{"formula": "gaseous triethoxyphosphine (P(OEt)3)", "case": "C atom (bonded to 2 H, O and C; one of 3 alike), isolated gas-phase molecule", "xc": "HSE06 ΔSCF on r2SCAN+rVV10 geometries", "C 1s ionization potential (IP, relative to vacuum, aligned to one experimental line) [eV]": 292.17, "XPS chemical shift of C 1s vs. C bonded to 4 H in CH4(g) [eV]": 1.33}
{"formula": "pristine copper (111) substrate", "case": "C atom (in C5O5W; bonded to O and W, and to Cu of the surface; one of 2 alike) of reacted W(CO)6 (split into C5O5W (on Cu) and CO (on Cu)), coverage 1.14 × 10¹⁴ cm⁻²", "xc": "r2SCAN ΔSCF on r2SCAN+rVV10 geometries", "remark": "its lab check passed, but had no case like this; other products may be lower", "C 1s BE (vs. E_F, one-point calibration to experiment) [eV]": 285.99}
{"formula": "gaseous trimethoxy(phenyl)silane (SiPh(OMe)3)", "case": "C atom (bonded to 3 H and O; one of 3 alike), isolated gas-phase molecule", "xc": "RPBE ΔSCF on r2SCAN+rVV10 geometries", "C 1s ionization potential (IP, relative to vacuum, aligned to one experimental line) [eV]": 292.01, "XPS chemical shift of C 1s vs. C bonded to 4 H in CH4(g) [eV]": 1.16}
{"formula": "bare Rh(111)", "case": "C atom (bonded to O and 2 C, and to Rh of the surface; C-O 1.40 Å, C-C 1.44 to 1.51 Å, C-surface Rh 2.08 Å) of intact adsorbed hexafluoroacetylacetone (enol), coverage 1.01 per nm²", "xc": "PBEsol ΔSCF on r2SCAN+rVV10 geometries", "remark": "its lab check passed, but had no case like this", "C 1s BE (vs. E_F, one-point calibration to experiment) [eV]": 286.02}
{"formula": "Ru(0001) surface with a 1/4 ML p(2×2) oxygen adlayer in hcp hollow sites", "case": "C atom (bonded to O and 2 C) of intact adsorbed hexafluoroacetylacetone (enol), coverage 0.99 × 10¹⁴ cm⁻²", "xc": "RPBE ΔSCF on r2SCAN+rVV10 geometries", "remark": "its lab check passed, but had no case like this", "C 1s BE (vs. E_F, one-point calibration to experiment) [eV]": 285.65}
{"formula": "gaseous N,N'-di-tert-butylacetamidine (HtBu-amd)", "case": "C atom (bonded to 3 H and C; C-C 1.53 Å; the 3rd highest in binding energy of 3 such; one of 2 alike), isolated molecule", "xc": "HSE06 ΔSCF on r2SCAN+rVV10 geometries", "C 1s ionization potential (IP, relative to vacuum, aligned to one experimental line) [eV]": 289.83, "XPS chemical shift of C 1s vs. C bonded to 4 H in CH4(g) [eV]": -1.01}
{"formula": "bare NiSi (010) substrate (Pnma axes, b < a, c)", "case": "C atom (bonded to H and 2 C, and to Ni of the surface; one of 2 alike) of intact adsorbed pyridine, coverage 0.89 × 10¹⁴ cm⁻²", "xc": "r2SCAN ΔSCF on r2SCAN+rVV10 geometries", "remark": "its lab check passed, but had no case like this; the thin slab distorts; the surface is metastable, as it has a lower form", "C 1s BE (vs. E_F, one-point calibration to experiment) [eV]": 284.53}
{"formula": "pristine iridium (111) substrate", "case": "C atom (in C6H18N3Si; bonded to 3 H and N; C-N 1.45 Å) of reacted SiH(NMe2)3 (split into C6H18N3Si (on Ir) and H (on Ir)), coverage 0.98 × 10¹⁴ cm⁻²", "xc": "RPBE ΔSCF on r2SCAN+rVV10 geometries", "remark": "its lab check passed, but had no case like this; other products may be lower; the hole is probably overscreened in this small cell", "C 1s BE (vs. E_F, one-point calibration to experiment) [eV]": 285.69}
{"formula": "bare β-Si3N4(0001)", "case": "C atom (bonded to O, and to N and Si of the surface) of intact adsorbed CO, coverage 0.67 per nm²", "xc": "HSE06 ΔSCF on r2SCAN+rVV10 geometries", "remark": "its lab check passed, but had no case like this; the surface is metastable, as it has a lower form; less sure, as electrons probably drifted into a level that the hole pulls down", "BE(C 1s) relative to E_vac of the surface prior to adsorption (single-line experimental calibration) [eV]": 293.38}
{"formula": "α-cristobalite SiO2 (101) with silanol number α_OH = 4.9 nm⁻² (single silanols)", "case": "C atom (in C3H10N, which has no bond to the surface; bonded to 3 H and N) of reacted HNEtMe (turned into C3H10N (with H from the slab, with no bond to the surface)), coverage 0.61 × 10¹⁴ cm⁻²", "xc": "HSE06 ΔSCF on r2SCAN+rVV10 geometries", "remark": "its lab check passed, but had no case like this; other products may be lower", "BE(C 1s) relative to E_vac of the surface prior to adsorption (single-line experimental calibration) [eV]": 292.49}
{"formula": "gaseous pyridine", "case": "C atom (bonded to H, N and C; one of 2 alike), isolated gas-phase molecule", "xc": "PBEsol ΔSCF on r2SCAN+rVV10 geometries", "C 1s ionization potential (IP, relative to vacuum, aligned to one experimental line) [eV]": 291.39, "XPS chemical shift of C 1s vs. C bonded to 4 H in CH4(g) [eV]": 0.55}
{"formula": "hydroxyl-covered monoclinic HfO2(-111) with OH densities of 2.3 nm⁻² (terminal) and 2.3 nm⁻² (bridging)", "case": "C atom (in C7H9Ru; bonded to 2 H and 2 C) of the adsorbed product of the step O-H* + Ru(EtCp)(dmpd) → O-Ru(EtCp)* + Hdmpd (dmpd = 2,4-dimethylpentadienyl), coverage 0.76 × 10¹⁴ cm⁻²", "xc": "PBEsol ΔSCF on r2SCAN+rVV10 geometries", "remark": "its lab check passed, but had no case like this; the product may have lower forms", "BE(C 1s) relative to E_vac of the surface prior to adsorption (single-line experimental calibration) [eV]": 290.27}
{"formula": "bare RuAl(110)", "case": "C atom (bonded to F, and to 2 Ru of the surface) of intact adsorbed CF, coverage 1.00 per nm²", "xc": "RPBE ΔSCF on r2SCAN+rVV10 geometries", "remark": "its lab check passed, but had no case like this; at best metastable, as a reacted form is lower", "C 1s BE (vs. E_F, one-point calibration to experiment) [eV]": 285.48}
{"formula": "bare CoSi2(111), ending in a Si-Co-Si trilayer", "case": "C atom (bonded to O, and to Co of the surface) of intact adsorbed CO, coverage 0.91 per nm²", "xc": "r2SCAN ΔSCF on r2SCAN+rVV10 geometries", "remark": "its lab check passed, but had no case like this", "C 1s BE (vs. E_F, one-point calibration to experiment) [eV]": 285.99}
{"formula": "pristine tungsten (110) substrate", "case": "C atom (bonded to 3 H and N; one of 3 alike) of intact adsorbed NMe3, coverage 0.88 × 10¹⁴ cm⁻²", "xc": "r2SCAN ΔSCF on r2SCAN+rVV10 geometries", "remark": "its lab check passed, but had no case like this", "C 1s BE (vs. E_F, one-point calibration to experiment) [eV]": 285.68}
{"formula": "pristine cobalt (0001) substrate", "case": "C atom (in C8H10O2Ru; bonded to O and Ru, and to 3 Co of the surface; one of 2 alike) of the adsorbed product of the step Ru(dmbd)(CO)3 → Ru(dmbd)(CO)2* + CO* (dmbd = 2,3-dimethylbutadiene), coverage 1.19 × 10¹⁴ cm⁻²", "xc": "RPBE ΔSCF on r2SCAN+rVV10 geometries", "remark": "its lab check passed, but had no case like this; the product may have lower forms", "C 1s BE (vs. E_F, one-point calibration to experiment) [eV]": 285.29}
{"formula": "bare GaAs(110)", "case": "C atom (bonded to H, N and C; one of 2 alike) of intact adsorbed pyridine, coverage 0.74 per nm²", "xc": "r2SCAN ΔSCF on r2SCAN+rVV10 geometries", "remark": "its lab check passed, but had no case like this; less sure, as electrons probably drifted into a level that the hole pulls down", "BE(C 1s) relative to E_vac of the surface prior to adsorption (single-line experimental calibration) [eV]": 290.96}
{"formula": "clean α-Al2O3(0001)", "case": "C atom (bonded to H and 2 C; one of 5 alike) of intact adsorbed benzene, coverage 0.73 × 10¹⁴ cm⁻²", "xc": "r2SCAN ΔSCF on r2SCAN+rVV10 geometries", "BE(C 1s) relative to E_vac of the surface prior to adsorption (single-line experimental calibration) [eV]": 290.40}
{"formula": "bare Mo(110)", "case": "C atom (bonded to 3 H and Si; one of 4 alike) of intact adsorbed SiMe3(NHSiMe3), coverage 0.89 per nm²", "xc": "RPBE ΔSCF on r2SCAN+rVV10 geometries", "remark": "its lab check passed, but had no case like this; the hole is probably overscreened in this small cell; a charge-transfer final state, so the main line may lie higher", "C 1s BE (vs. E_F, one-point calibration to experiment) [eV]": 285.06}
{"formula": "hydroxylated anatase TiO2(001) surface (4.7 terminal OH/nm²)", "case": "C atom (in C3H9Si; bonded to 3 H and Si; one of 3 alike) of the adsorbed product of the step O-H* + SiMe3(NMe2) → O-SiMe3* + HNMe2, coverage 0.78 × 10¹⁴ cm⁻²", "xc": "r2SCAN ΔSCF on r2SCAN+rVV10 geometries", "remark": "its lab check passed, but had no case like this; the real surface's full reconstruction is left out; the product may have lower forms", "BE(C 1s) relative to E_vac of the surface prior to adsorption (single-line experimental calibration) [eV]": 289.18}
{"formula": "TiN(111), with a full layer of O in the places of the next N, and H on one O in three", "case": "C atom (bonded to H and 2 C) of intact adsorbed hexafluoroacetylacetone (enol), coverage 1.08 per nm²", "xc": "PBEsol ΔSCF on r2SCAN+rVV10 geometries", "remark": "its lab check passed, but had no case like this; an idealized termination; a bond of the surface opens", "C 1s BE (vs. E_F, one-point calibration to experiment) [eV]": 284.76}
{"formula": "gaseous N,N'-dimethyl-2,4-pentanediimine (enamine) (Hnacnac)", "case": "C atom (bonded to 3 H and N; C-N 1.45 Å), isolated gas-phase molecule", "xc": "r2SCAN ΔSCF on r2SCAN+rVV10 geometries", "C 1s ionization potential (IP, relative to vacuum, aligned to one experimental line) [eV]": 290.64, "XPS chemical shift of C 1s vs. C bonded to 4 H in CH4(g) [eV]": -0.20, "ΔBE_initial(C 1s) vs. C bonded to 4 H in CH4(g) [eV]": 0.66, "C 1s core-level shift minus its initial-state part, relative to C bonded to 4 H in gas-phase CH4 [eV]": -0.86}
{"formula": "gaseous carbonyl fluoride (COF2)", "case": "C atom (bonded to O and 2 F), isolated molecule", "xc": "HSE06 ΔSCF on r2SCAN+rVV10 geometries", "C 1s ionization potential (IP, relative to vacuum, aligned to one experimental line) [eV]": 299.81, "XPS chemical shift of C 1s vs. C bonded to 4 H in CH4(g) [eV]": 8.97}
{"formula": "Si(100)-p(2×2) (clean, buckled dimers)", "case": "C atom (bonded to 2 H and 2 C) of intact adsorbed EtCOOH, coverage 0.85 × 10¹⁴ cm⁻²", "xc": "HSE06 ΔSCF on r2SCAN+rVV10 geometries", "BE(C 1s) relative to E_vac of the surface prior to adsorption (single-line experimental calibration) [eV]": 289.47}